r²SCAN+rVV10 run on O vacancy near the interface of an amorphous SiO2 layer on a MoS2 monolayer, at a depth of 5.1 Å in amorphous SiO2 from interface 1, 2-fold coordinated by Si (remark: one site in one model; a metastable level in HSE06; not converged with the cell's size; the same calculation in HSE06 missed its lab check) finished: defect level (+2/+1) above the valence band edge of monolayer MoS2 = 0.54 eV
r²SCAN+rVV10 run on sulfur-vacancy–nitrogen complex near the interface of amorphous-HfO2-capped monolayer MoS2, located in the single layer of MoS2, 1.5 Å off interface #1 (remark: one site in one model; the same calculation in HSE06 missed its lab check) finished: defect level (+1/0) above the valence band edge of monolayer MoS2 = 0.21 eV, defect level (0/-1) above the valence band edge of monolayer MoS2 = 0.68 eV
TASK run on an S vacancy with added F near the interface of amorphous Al2O3 on monolayer MoS2, 1.5 Å into the monolayer MoS2 from interface 1 (remark: one site in one model; one charge is only metastable; the same calculation in HSE06 missed its lab check) finished: defect level (0/-1) above the valence band edge of monolayer MoS2 = 2.08 eV